hexagonal Cu4S2TeSe [P-6m2] by MACE-MPA-0 (machine-learned potential) → volume 17.0 Å³ per atom
trigonal Zn2HgCdSe4 [P3m1], +3% biaxial strain in the (0001) plane, other dimensions held by Stillinger-Weber (force field) → energy relative to the unstrained cell 20.43 meV/atom, mean in-plane stress, positive in tension 4.117 GPa
cubic Sn4GeC3 [P-43m] by MACE-MPA-0 (machine-learned potential) → volume 19.2 Å³ per atom
orthorhombic VPtRb3O4 [Cmcm] by r2SCAN meta-GGA → net moment 0.00 μB per atom
tetragonal Nb2TaPO10 [P4mm] by SevenNet-l3i5 (machine-learned potential) (remark: without LO-TO splitting) → top optical phonon 1035 cm⁻¹
In2RuFeO6 [R3], on the lattice of Bi2RuFeO6 by WC (remark: doubtful: the average over energy may be far from the value at the Fermi level itself, and can even change the other way) → density of states within about 0.2 eV of the Fermi level 0.634 states/eV per atom, spin polarisation near the Fermi level 16.11 %
Fe3Co4Ni2Si3 [P-3m1] by DFT (PBE) → energy of formation -0.32 eV per atom
tetragonal ordered W0.5Mo0.5O3 [P4mm], -1% biaxial strain in the (001) plane by MACE-MPA-0 (machine-learned potential) → energy relative to the unstrained cell 3.472 meV/atom, mean in-plane stress, positive in tension -3.723 GPa
CuAlNCl [R3m] by vdW-DF-cx → lowest optical phonon at the zone centre (negative if imaginary) 48.55 cm⁻¹
tetragonal Hf3PbSr2O9 [P4/mmm] by HSE06@PBE → calculated smallest direct gap 4.559 eV
tetragonal NbVO4 [P-42_1m] by DFT (PBE) → density of states within about 0.4 eV of the Fermi level 0.382 states/eV per atom, spin polarisation near the Fermi level 90.58 %, largest spin moment on one atom 1.651 μB
tetragonal Ni2ErB2C [I4/mmm] by PET-OMat-S (machine-learned potential) → volume 10.7 Å³ per atom
cubic perovskite lanthanum aluminium oxide, +0.8% biaxial strain in the (001) plane by PBEsol+D3(BJ) → mean electron mass 0.50 electron masses
tetragonal Ni2PdMn [I4/mmm] by SevenNet-0 (machine-learned potential) → elastic constant C44 50.94 GPa, Poisson's ratio (Hill average) 0.387
cubic ordered Ga0.75Al0.25N [P-43m], +1% uniaxial strain along [111], other dimensions held by DFT (PBE) → mean distance to the nearest neighbour 1.936 Å, shortest distance from N to its first shell of neighbours 1.912 Å, longest distance from N to its first shell of neighbours 1.982 Å
nickel monoselenide (NiSe), free-standing 2D crystal by DFT-LDA → work function 4.84 eV
monoclinic ordered SnS0.5Se0.5 [P2_1/m] by HSE06 hybrid DFT → calculated band gap 0.95 eV
orthorhombic cesium strontium chloride (CsSrCl3) [Cmcm], -0.75% biaxial strain in the (100) plane by SevenNet-l3i5+D3(BJ) (machine-learned potential) → volume 33.6 Å³ per atom
tetragonal ordered AlSb0.8As0.2 [I-4] by r2SCAN meta-GGA → energy of formation -0.33 eV per atom
rhombohedral Ti2CN [R-3m] by r2SCAN meta-GGA → density of states within about 0.2 eV of the Fermi level 0.300 states/eV per atom, mean Fermi velocity 6.514 10⁵ m/s
hexagonal GaCoHf [P-62m], -3% biaxial strain in the (10-10) plane by DFT (PBEsol) → lattice constant c 3.163 Å, density 11.99 g/cm³, mean distance to the nearest neighbour 2.475 Å, shortest distance from Hf to its first shell of neighbours 2.559 Å, longest distance from Hf to its first shell of neighbours 2.919 Å, strain normal to the (10-10) plane 2.786 %
Sr2ZrRuO6 [P4/mmm] by DFT (PBEsol) → energy of formation -2.63 eV per atom
monoclinic SnGe5 [C2/m], +1% biaxial strain in the (001) plane, other dimensions held by GFN1-xTB (tight binding) → energy relative to the unstrained cell 2.446 meV/atom, mean in-plane stress, positive in tension 1.498 GPa
monoclinic Ge4SSe2Te [Pm], -1% uniaxial strain along [010] by rev-vdW-DF2 → hole mass (harmonic mean over directions) 0.639 m_e, energy relative to the unstrained cell 0.426 meV/atom, uniaxial stress, positive in tension -0.513 GPa
CuAlI4, sheet, +0.5% biaxial strain in its plane by HSE03 → ionization potential 5.62 eV
rhombohedral Nb2Ti2HfN5 [R3m] by r2SCAN meta-GGA → energy of formation -1.65 eV per atom
orthorhombic Bi2PbBa2 [Cmc2_1] by r2SCAN+D3(BJ) (remark: doubtful: it includes the strain energy of another functional's geometry) → energy of formation -0.86 eV per atom
fcc platinum by CHGNet 0.3.0 (machine-learned potential) → longitudinal speed of sound in a polycrystal 3.639 km/s, transverse speed of sound in a polycrystal 1.152 km/s, elastic Debye temperature 155.9 K [lab value: longitudinal speed of sound 3.96 km/s (polycrystal, 293 K), transverse speed of sound 1690 m/s (fcc), Debye temperature 230 K (fcc)]
tetragonal PbGe3 [P-4m2], on the lattice of SnGe3 by DFT (PBEsol) → mean distance to the nearest neighbour 2.514 Å, mean distance from the Pb site to its 4 nearest neighbours 2.647 Å
trigonal Al3ScO6 [P-3m1], at 8 GPa by TPSS → hole mass (harmonic mean over directions) 0.807 m_e
hexagonal ordered Ta0.5Nb0.5C [P-6], at 2.5 GPa by DFT (PBE) → lattice constant a 5.287 Å, lattice constant c 6.018 Å, density 10.19 g/cm³, mean distance to the nearest neighbour 2.162 Å, shortest distance from C to its first shell of neighbours 2.142 Å, longest distance from C to its first shell of neighbours 2.213 Å
tetragonal silver indium ditelluride (AgInTe2) [I-42d] by DFT (PBE) → density 5.662 g/cm³, mean distance to the nearest neighbour 2.823 Å, lattice constant a 6.568 Å, lattice constant c 13.00 Å, mean distance from the Te site to its 4 nearest neighbours 2.834 Å [lab value: density 6.12 g/cm³ (chalcopyrite, X-ray), a = 6.42, c = 12.59 Å (chalcopyrite, 298 K)]